Computed values

crystal	method	remark	D(E) averaged from about 0.4 eV below to about 0.4 eV above EF [states/eV per atom]	electron spin polarization in an energy window around EF [%]	largest on-site spin moment [Bohr magnetons]
hexagonal PuGa3	DFT-r2SCAN	not the ground state	1.157	67.73	5.118